compound  space group  case  theory  remark  result
monoclinic HfO₂  P2₁/c  complex formed by an yttrium-on-hafnium substitution and a copper interstitial defect, charge +1, spin 1/2, about C1 symmetry, nucleus: O with 1 Cu at 1.90 Å, 2 Hf at 2.13 to 2.14 Å and 1 Y at 2.30 Å, 1.9 Å from the atom with the most spin  DD-PBE0 on HSE06 geometries  -  isotropic hyperfine parameter a for ¹⁷O -30.1 MHz; anisotropic ¹⁷O hyperfine coupling constant b (A∥ = a + 2b) -16.9 MHz; integrated spin magnetization in the atom's Voronoi volume 0.093 electrons
initially adsorbate-free CoSi₂(111) with an outermost Si-Co-Si trilayer, bearing 3.6 adsorbed Cl atoms per nm²  -  reaction Cl(g) → Cl(surface), 1.10 nm² cell  r²SCAN+rVV10  not checked against measurements  avg. reaction energy, zero to current coverage -3.55 eV
the reaction CH3CH2I* → CH3CHI* + H* on Mo(110) precovered with 5.3 Br per nm²  -  1.12 nm² cell  harmonic transition-state theory on rev-vdW-DF2  this method missed its lab check on clean surfaces' barriers; the layer rearranges into a higher form than its reference, and a lower one may exist; the path may rise further; any barrier to entering the layer is left out; only an estimate, as no saddle converged; further bonds break past the saddle  decadic logarithm of the reactive sticking coefficient at 300 °C in the absence of blocking by the layer -13.7
Cu diffusion along the Σ19 (331)[1-10] symmetric tilt grain boundary in fcc Al  -  -  DFT (PBEsol)  the same calculation in r2SCAN missed its lab check  segregation energy referenced to the solute's lowest-energy site in bulk Al (negative values favor segregation) -0.40 eV